Simulation summary

Compound  Space group  Case  Theory  min. optical phonon freq. at Γ (imag. as negative) [1/cm]
Th2PO2I  #99  -  DFT-r2SCAN  58.57
AuZn2  #139  +0.75% strain applied along the [110] axis  PET-MAD-S 1.6 (machine-learned potential)  101.7
RuSi2  #225  -  optB88-vdW  234.6
CuMoN2  P63/mmc  -  PET-OMat-S (machine-learned potential)  -108.3